{"formula": "D019 Co3Mo(0001)", "sg": "P63/mmc, #194", "case": "4.0 Å film", "xc": "WC", "total magnetic moment per atom [μ_B/atom]": 0.50}